Calculated properties

At the r²SCAN level, bismuth replacing gallium (Bi_Ga) in gallium nitride (GaN) (zero net charge) shows a distance from Bi to N (the 3 nearest N) of 2.27 Å, a stretching force constant between Bi and N (the 3 nearest N) of 8.6 eV/Å², a distance from Bi to N (the 4th nearest N) of 2.31 Å and a stretching force constant between Bi and N (the 4th nearest N) of 6.8 eV/Å².

According to r²SCAN, Bi incorporated on the Al sublattice in wurtzite aluminum nitride (net charge +2 e) has a distance from Bi to N (the 3 nearest N) of 2.09 Å, a stretching force constant between Bi and N (the 3 nearest N) of 14.8 eV/Å², a distance from Bi to N (the 4th nearest N) of 2.11 Å and a stretching force constant between Bi and N (the 4th nearest N) of 12.9 eV/Å².